DFT results

| Compound | Symmetry | Method | Result |
|---|---|---|---|
| Ta2VFe5B2 | P4/mbm | r²SCAN | bulk resistivity times mean free path along the axis where the product is largest 85.3 ×10⁻¹⁶ Ω m²; spin polarization P of the electric current 12 % |
| Ta5Nb6Au | Immm | r²SCAN | bulk resistivity times mean free path along the axis where the product is largest 11.3 ×10⁻¹⁶ Ω m² |
| Ba2Mg3Ag2 | C2/m | r²SCAN | bulk resistivity times mean free path along the axis where the product is largest 29.5 ×10⁻¹⁶ Ω m²; spin polarization P of the electric current -5 % |
| CaMg4Sn3 | P4/mmm | r²SCAN | bulk resistivity times mean free path along the axis where the product is largest 91.5 ×10⁻¹⁶ Ω m² |